DFT results

optB88-vdW//r2SCAN+rVV10 predicts that (2,4-dimethylpentadienyl)(ethylcyclopentadienyl)ruthenium adsorbed on bare Ru(0001) (1.01 nm² cell) (remark: not checked against measurements; crowded by its periodic images; the adsorbed molecule has a nearly broken bond) has a molecular adsorption energy, E(surface + molecule) − E(surface) − E(molecule) of -2.52 eV.
rev-vdW-DF2//r2SCAN+rVV10 gives MoCl5 adsorbed on a-TiO₂ with an OH site density of 4.1 sites/nm² (1.46 nm² supercell) (remark: not checked against measurements; includes a surface proton's move; one patch of a glass that a learned potential made) a molecular adsorption energy, E(surface + molecule) − E(surface) − E(molecule) of -1.21 eV.
optB88-vdW//r2SCAN+rVV10 predicts that tetrakis(ethylmethylamido)hafnium adsorbed on a full inhibitor layer of butylphosphonic acid (bound by BuPO3H2 → PC4H10O3* + ½ H2; 5.4 per nm²) on clean (110) facet of W (1.48 nm² supercell) (remark: not checked against measurements) has a molecular adsorption energy, E(surface + molecule) − E(surface) − E(molecule) of -0.99 eV.
r2SCAN+rVV10 predicts that MoCl5 adsorbed on a full inhibitor layer of (dimethylamino)trimethylsilane (bound by SiMe3(NMe2) → SiC4H12N* + CH3*; 0.9 per nm²) on Al₂O₃ (amorphous, bare surface) (1.11 nm² supercell) (remark: not checked against measurements; includes a rearrangement of the surface; one patch of a glass that a learned potential made) has a molecular adsorption energy, E(surface + molecule) − E(surface) − E(molecule) of -1.39 eV.
HSE06-D3(BJ)//r2SCAN+rVV10 gives MoCl5 adsorbed on a full inhibitor layer of butylphosphonic acid (bound by BuPO3H2 + H* → PC4H10O3* + H2; 5.1 per nm²), less one molecule per cell, on Si(100)-(2×1):H with one H per dimer atom (1.18 nm² supercell) (remark: not checked against measurements; its electronic state is in doubt) a molecular adsorption energy, E(surface + molecule) − E(surface) − E(molecule) of -0.66 eV.
optB88-vdW//r2SCAN+rVV10 gives tricarbonyl(trimethylenemethane)ruthenium adsorbed on a full inhibitor layer of HCOOH (bound by HCOOH + OH* → CHO2* + H2O; 4.1 per nm²), less one molecule per cell, on a-SiO₂ with an OH site density of 4.1 sites/nm² (1.45 nm² supercell) (remark: not checked against measurements; one patch of a glass that a learned potential made; the slab has a lower form) a molecular adsorption energy, E(surface + molecule) − E(surface) − E(molecule) of -0.74 eV.
rev-vdW-DF2//r2SCAN+rVV10 predicts that methanethiol adsorbed on bare Mo(110) (1.12 nm² cell) (remark: this method missed its lab check on desorption) has a molecular adsorption energy, E(surface + molecule) − E(surface) − E(molecule) of -1.63 eV.
ωB97M-V//r2SCAN+rVV10 predicts that H2O adsorbed on a full inhibitor layer of 3-hexyne (bound by hexyne + H* → C6H11*; 3.0 per nm²) on hydroxylated ZrO₂(-111) in the monoclinic phase, with 4.5 bridging OH/nm² (1.33 nm² supercell) (remark: r2SCAN+rVV10 missed its lab check on layers' densities and losses) has a molecular adsorption energy, E(surface + molecule) − E(surface) − E(molecule) of -1.23 eV.
rev-vdW-DF2//r2SCAN+rVV10 predicts that MoO2Cl2 adsorbed on a full inhibitor layer of butanoic acid (bound by nPrCOOH + NH2* → C4H7O2* + NH3; 4.3 per nm²), less one molecule per cell, on amorphous Si3N4 with 4.3 NH2 and 4.3 NH per nm² (1.16 nm² cell) (remark: not checked against measurements; one patch of a glass that a learned potential made; the slab has a lower form) has a molecular adsorption energy, E(surface + molecule) − E(surface) − E(molecule) of -0.66 eV.
rev-vdW-DF2//r2SCAN+rVV10 predicts that butanethiol adsorbed on (0001) face of 4H-SiC with a single hydrogen atom on every outermost silicon (0.98 nm² supercell) (remark: not checked against measurements; on the hexagonally stacked one of this polytype's two terraces) has a molecular adsorption energy, E(surface + molecule) − E(surface) − E(molecule) of -0.37 eV.
ωB97M-V//r2SCAN+rVV10 predicts that tetrakis(dimethylamido)hafnium adsorbed on a full inhibitor layer of butylamine (bound by BuNH2 + OH* → C4H10N* + H2O; 4.2 per nm²) on a-HfO₂ with an OH site density of 6.7 sites/nm² (1.19 nm² supercell) (remark: not checked against measurements; one patch of a glass that a learned potential made) has a molecular adsorption energy, E(surface + molecule) − E(surface) − E(molecule) of -0.85 eV.
ωB97M-V//r2SCAN+rVV10 predicts that bis(ethylcyclopentadienyl)ruthenium adsorbed on a full inhibitor layer of acetic acid (bound by AcOH + OH* → C2H3O2* + H2O; 3.9 per nm²), less one molecule per cell, on a-Ta₂O₅ with an OH site density of 4.7 sites/nm² (1.27 nm² supercell) (remark: not checked against measurements; includes a rearrangement of the surface; one patch of a glass that a learned potential made; the slab has a lower form) has a molecular adsorption energy, E(surface + molecule) − E(surface) − E(molecule) of -1.58 eV.